PdGaO2 (R-3m), (11-20) surface, 5.9 Å film; GGA-PBEsol; surface energy 1.32 J/m2